Simulation summary

## Ti2Ni2Sb in P4/mbm
r2SCAN meta-GGA results
imaginary dielectric function ε_2 (interband only) at 0.5 eV: 55
imaginary dielectric function ε_2 (interband only) at 0.75 eV: 56
imaginary dielectric function ε_2 (interband only) at 1 eV: 42
imaginary dielectric function ε_2 (interband only) at 1.25 eV: 31
imaginary dielectric function ε_2 (interband only) at 1.5 eV: 33
imaginary dielectric function ε_2 (interband only) at 2 eV: 32

## Ca2Pd2Cu in C2/c
r2SCAN meta-GGA results
imaginary dielectric function ε_2 (interband only) at 3 eV: 7.9
imaginary dielectric function ε_2 (interband only) at 5 eV: 5.1